1. CsKNaSb [P-6m2, No. 187]: PBE heat of formation -0.33 eV/atom
2. In2HfWO8 [P1, No. 1]: r2SCANh heat of formation -2.45 eV/atom